DFT results

We ran r²SCAN+rVV10//rev-vdW-DF2 on the surface reaction MoO2Br2_ads → MoO2Br_ads + Br_ads on Mo(110) with 3.6 × 10¹⁴ cm⁻² of preadsorbed C2H5 (1.12 nm² cell) (remark: the same calculation in rev-vdW-DF2 missed its lab check on clean surfaces' barriers; the barrier may be too high, as the path starts above the reactants' lowest state; the saddle has no imaginary mode on a rigid slab; the layer rearranges into a higher form than its reference, and a lower one may exist) and found that its transition-state energy relative to the gas-phase reactant is -4.25 eV and its transition-state energy relative to that on the clean surface, both referenced to the gas phase is 1.50 eV.

When a surface Hf atom (bonded to 3 O and 4 F, and to O of the adsorbate; 2.1 Å below the adsorbate-free surface's top heavy atom) beside intact adsorbed HCOOH on monoclinic HfO2(-111) fluorinated to 18.3 F atoms/nm² (coverage 0.76 per nm²) is calculated with r²SCAN ΔSCF on r²SCAN+rVV10 geometries (remark: its lab check passed, but had no case like this; the surface is metastable, as it has a lower form; a bond of the surface opens; less sure for a transition metal in a compound), the Hf 4f7/2 chemical shift referenced to the substrate's own Hf 4f7/2 line is 1.07 eV, the Hf 4f7/2 initial-state shift vs. the substrate line is 0.81 eV and the core-hole screening contribution to the Hf 4f7/2 BE shift relative to the substrate signal is 0.26 eV.

We ran binary-encounter-Bethe (BEB) theory on Hartree-Fock orbitals with an ωB97M-V threshold on gaseous Nb(OH) (name: hydroxoniobium) (remark: not checked against measurements; Hartree-Fock's electronic state may differ from DFT's) and found that its total electron-impact ionization cross section at 50 eV is 7.67 Å², its total electron-impact ionization cross section at 70 eV is 7.80 Å², its total electron-impact ionization cross section at 100 eV is 7.46 Å², its total electron-impact ionization cross section at 200 eV is 5.88 Å², its total electron-impact ionization cross section at 500 eV is 3.48 Å² and its total electron-impact ionization cross section at 1000 eV is 2.11 Å².

We ran harmonic transition-state theory on rev-vdW-DF2 on the surface reaction cyclo[C(C(CH3)2)CH(O)CHC(CH2)CHCH](a) → cyclo[C(C(CH2)(CH3))CH(O)CHC(CH2)CHCH](a) + H(a) on the Ru(0001) facet (remark: this method missed its lab check on barriers) and found that its decadic logarithm of the forward rate coefficient in s⁻¹ at 200 °C is 13.0, its decadic logarithm of the forward rate coefficient in s⁻¹ at 300 °C is 13.1, its decadic logarithm of the forward rate coefficient in s⁻¹ at 400 °C is 13.1 and its log10 of the reverse rate constant in s⁻¹ at 300 °C, per site at unit coverages is 5.8.

We ran rev-vdW-DF2 on loss of one F atom from adsorbed SiHF to the surface, forming SiH* and F*, on Si-terminated CoSi2(111) and found that its breaking F-Si bond distance at the TS is 2.32 Å, its rigid-slab imaginary frequency at the first-order saddle point, given as a positive number is 163 cm-1, its transition-state net Bader charge of the adsorbate is -0.45 e and its ZPVE correction to the forward barrier height is -0.05 eV.

When a Zn atom (bonded to 5 O; to 6 O without the defect; 2.55 Å from the defect) at an O vacancy holding one H (charge -1; as H on metal; the missing O was bonded to 4 In; nearest metals Ga at 1.7 Å, In at 1.7 Å, In at 1.8 Å, In at 3.2 Å and Zn at 3.6 Å) in amorphous mixed oxide of indium, gallium and zinc in the atomic proportions 4:1:1 is calculated with HSE06 on r²SCAN geometries (remark: such values missed their lab check; a learned potential made the glass; it may ionize in a larger cell; metals trap two of the electrons, and in HSE06 such forms are almost never as stable as charge +1), the ⁶⁷Zn NMR quadrupolar coupling parameter C_Q is 17.9 MHz.

When the elementary step SiHI* + * → SiH* + I* on C54-TiSi2(111) with Si termination is calculated with harmonic transition-state theory on optB88-vdW//rev-vdW-DF2 (remark: the same calculation in rev-vdW-DF2 missed its lab check on barriers), the decadic logarithm of the forward rate coefficient in s⁻¹ at 200 °C is 8.6, the decadic logarithm of the forward rate coefficient in s⁻¹ at 300 °C is 9.3, the decadic logarithm of the forward rate coefficient in s⁻¹ at 400 °C is 9.9 and the log10 of the reverse rate constant in s⁻¹ at 300 °C, per site at unit coverages is 9.2.

When a free-standing brookite TiO2(111) slab with 2 cation layers (indexed on a 9.2 × 5.4 × 5.1 Å cell, bare) is calculated with PBEsol on r²SCAN+rVV10 geometries (remark: not checked against measurements), the γ_surf (mean of both faces) is 0.88 J/m2 and the vacuum-level difference ΔE_vac between the two sides (absolute value) is 0.11 eV.